Computed values

r2SCAN run on CeBiHf6Si8O32 (#82) finished: ρ = 6.67 g/cm^3, decomposition energy ΔE_d (compound minus competing phases) = 40 meV atom⁻¹, crystal binding energy relative to isolated atoms = 6.83 eV per atom
r2SCAN run on CaNb2O4 (#63) finished: ρ = 5.77 g/cm^3, decomposition energy ΔE_d (compound minus competing phases) = 249 meV atom⁻¹, crystal binding energy relative to isolated atoms = 6.44 eV per atom, density of states at the Fermi level = 0.30 per eV per atom